Compound & Space group & Theory & Remark & ΔE$_{f}$ [eV per atom] \\
\hline
NbOSe & Cmmm & DFT-PBEsol & doubtful: it includes the strain energy of another functional's geometry & -1.54 \\